At the transition-state theory on RPBE with r2SCAN+rVV10's prefactor level, a single Sn adatom at a close-packed step of Au(100) (remark: the same calculation in r2SCAN+rVV10 missed its lab check on barriers) shows a rate per path of descending the step by a hop (25 °C) of 0.27 s⁻¹, a rate per path of descending the step by a hop (100 °C) of 100 s⁻¹, a rate per path of descending the step by a hop (250 °C) of 92000 s⁻¹ and a rate per path of descending the step by a hop (400 °C) of 4e+06 s⁻¹.
According to transition-state theory on PBEsol, an isolated Au adatom at the A step of stepped Pd(111) (square microfacet) (remark: the same calculation in r2SCAN+rVV10 missed its lab check on barriers) has a rate per path of descending the step by a hop (25 °C) of 180000 s⁻¹, a rate per path of descending the step by a hop (100 °C) of 4.3e+06 s⁻¹, a rate per path of descending the step by a hop (250 °C) of 1.6e+08 s⁻¹ and a rate per path of descending the step by a hop (400 °C) of 1.2e+09 s⁻¹.
At the transition-state theory on PBEsol with r2SCAN+rVV10's prefactor level, a single Pd adatom at a close-packed step of Al(100) (remark: the same calculation in r2SCAN+rVV10 missed its lab check on barriers) shows a rate per path of descending the step by a hop (25 °C) of 2.9e-12 s⁻¹, a rate per path of descending the step by a hop (100 °C) of 2e-07 s⁻¹, a rate per path of descending the step by a hop (250 °C) of 0.064 s⁻¹ and a rate per path of descending the step by a hop (400 °C) of 72 s⁻¹.
At the transition-state theory on r2SCAN+rVV10 with PBEsol's prefactor level, a single Zr adatom at a close-packed step of Ta(110) (remark: this method missed its lab check on barriers; the slab's magnetism may be an artefact) shows a rate per path of descending the step by a hop (25 °C) of 1.9e-14 s⁻¹, a rate per path of descending the step by a hop (100 °C) of 3.3e-09 s⁻¹, a rate per path of descending the step by a hop (250 °C) of 0.0031 s⁻¹ and a rate per path of descending the step by a hop (400 °C) of 6.3 s⁻¹.